Benchmark for SmCo9Si4 (I4/mcm)

### Density
| source | value | notes |
|---|---|---|
| r2SCAN meta-GGA | 7.74 g/cm³ | calculated |
| measured | 7.553 g/cm³ | Ce2Ni17Si9 type, powder, X-ray density, X-ray Rietveld refinement |